Simulation summary

[r2SCAN meta-GGA] ordered Hf0.5Zr0.5O2 [Pc], defect pair of gallium incorporated on the hafnium sublattice and nitrogen incorporated on the oxygen sublattice (Ga(Hf)–N(O)), polar orthorhombic phase, Hf and Zr in alternate (001) planes, charge +3, at a 3-fold site of O, C1 symmetry, local vibrational mode: the highest of 2 found about its light atoms (remark: its lab check passed, but had no case like this; further local modes may be missing): harmonic frequency ω = 1227 1/cm, harmonic vibrational frequency with the defect's ¹⁴N replaced by ¹⁵N = 1204 1/cm, harmonic vibrational frequency with ¹⁸O substituted for ¹⁶O at an O site 1.31 Å from the defect N atom = 1203 1/cm
[rev-vdW-DF2] bare Ru(0001), band of the skeletal bend at C bonded to O and W (mixed with the skeletal bend at C bonded to O, two Ru and W; skeletal bend at W bonded to five C and four Ru; the lower in wavenumber of 2 such; 2 modes per cell) at the reacting site after the step W(CO)6 → W(CO)5* + CO*, 1.0 nm² cell (remark: such values missed their lab check in r2SCAN+rVV10; the product may have lower forms): harmonic vibrational frequency (intensity-weighted average) = 357 1/cm